Computed values

| formula | space group | system | theory | remark | result | experiment |
|---|---|---|---|---|---|---|
| Ni3Pb | Pm-3m | - | PET-OMat-S (machine-learned potential) | - | energy of formation 0.15 eV/atom | - |
| orthorhombic Co2S | #63 | sheared by +1.5% between the [001] and [100] axes | PBEsol+DMFT | - | theoretical band gap 0.00 eV | - |
| trigonal CsInBiH | #156 | under biaxial strain of -2% in the (0001) plane | DFT-HSE06 | - | median energy of the optical transitions 3.631 eV; energy relative to the unstrained cell 5.542 meV/atom; mean in-plane stress, positive in tension -1.224 GPa | - |
| CaFeNiSi2 | F222 | - | DFT-r2SCAN | - | density 4.664 g/cm³; mean distance to the nearest neighbour 2.406 Å; lattice constant a 5.499 Å; lattice constant b 9.910 Å; lattice constant c 16.52 Å | - |
| orthorhombic Ta3Ru3Pd2 | #47 | under biaxial strain of -2.25% in the (100) plane | DFT (LDA) | - | density of states within about 0.2 eV of the Fermi level 0.745 states/eV per atom | - |
| orthorhombic Cd2BeS2Se | #44 | - | DFT-PBEsol | - | volume 21.7 Å³/atom | - |
| rhombohedral ordered Hg0.25Cd0.75Se0.5Te0.5 | #160 | under biaxial strain of -2% in the (10-10) plane | SOGGA | - | theoretical band gap 0.00 eV | - |
| AgAu2InBi2 | P-4m2 | - | DFT-PBEsol | without LO-TO splitting | top optical phonon 128 cm-1 | - |
| orthorhombic dichromium phosphide | #62 | - | PBEsol+DMFT | - | largest lasting moment of a d shell in the paramagnet 1.014 μB; largest instantaneous moment of a d shell 2.220 μB; mass enhancement of the quasiparticles 2.100 | - |
| hexagonal ZrRhGa | #194 | - | DFT-PBEsol | - | energy of formation -0.80 eV/atom | - |
| cubic copper(I) phosphide | #221 | - | WC | - | energy of formation 0.34 eV/atom | Cu3P (P63cm): formation enthalpy -129 kJ/mol (298 K, relative to white phosphorus) |
| A15 V3Co | - | - | PET-OMat-S (machine-learned potential) | - | volume 12.5 Å³/atom | - |
| monoclinic ordered In0.75Al0.25Sb | #8 | - | PET-OMat-S+D3(BJ) (machine-learned potential) | - | volume 33.5 Å³/atom | - |
| C14 TaCo2 | - | under biaxial strain of -1% in the (0001) plane | PET-OMat-S (machine-learned potential) | - | energy relative to the unstrained cell 3.409 meV/atom; mean in-plane stress, positive in tension -4.410 GPa | - |
| monoclinic lanthanum oxyorthosilicate | #15 | - | DFT-r2SCAN | - | mean electron mass 0.79 m_e | - |
| tetragonal Mg4In3Sn | #123 | using the Mg4In3Ga cell parameters | DFT-PBEsol | doubtful | density of states within about 0.2 eV of the Fermi level 0.393 states/eV per atom | - |